DFT results

SCAN run on Ag₄SiGeSe₂S₄ in Cm, monoclinic (remark: doubtful: it includes the strain energy of another functional's geometry) finished: ΔH_mix relative to Ag₄SiGeSe₆ (Cm) and Ag₄SiGeS₆ (Cm) = -16.86 meV atom⁻¹
AM05 run on Ag4SiGeSeS5 in Cm (remark: doubtful: it includes the strain energy of another functional's geometry) finished: ΔH_mix relative to Ag₄SiGeSe₆ (Cm) and Ag₄SiGeS₆ (Cm) = -5.952 meV atom⁻¹